Q: What does N12 give for TlCu2InCl6 [R-3] (remark: doubtful: it includes the strain energy of another functional's geometry)?
A: The formation energy is -0.80 eV/atom.

Task: estimate the PET-MAD-S 1.6 (machine-learned potential) result for Cd2BeS2Se [Imm2].
Answer: formation energy -0.89 eV/atom

Task: estimate the MACE-MPA-0 (machine-learned potential) result for Fe2Pd5 [Immm].
Answer: formation energy -0.09 eV/atom

Q: What does rVV10 give for InAlTeSe2 [Cm]?
A: The formation energy is -0.52 eV/atom.

Q: What does r2SCAN+rVV10 give for C8H6I2N2 [Pca21] (remark: doubtful: it includes the strain energy of another functional's geometry)?
A: The formation energy is -0.04 eV/atom.

Task: estimate the r2SCAN result for Pb4SSeTe2 [Fmmm].
Answer: formation energy -0.57 eV/atom

Task: estimate the RPA@r2SCAN result for RuGe2 [P4/mmm].
Answer: formation energy -0.14 eV/atom

Q: What does MS1 give for NiZnAs [P4/nmm] (remark: doubtful: it includes the strain energy of another functional's geometry)?
A: The formation energy is -0.23 eV/atom.